Simulation summary

amorphous Si38Ge30Te32 / r2SCAN with HSE06's shift (remark: a learned potential made the glass) / refractive index at 1550 nm: 4.093
amorphous 70Al2O3·30P2O5 / DFT (r2SCAN) (remark: a learned potential made the glass) / static relative permittivity ε_r: 6.52